compound  space group  theory  result
CaNb3Se6  P63/mcm  hybrid DFT (HSE06)  theoretical energy band gap 0.0 eV
Cd3SeF4  Cc, #9  DFT (r2SCAN)  electron effective mass in a direction tilted 12 degrees from the a axis 0.29 m₀; electron mass transverse to that direction 0.28 m₀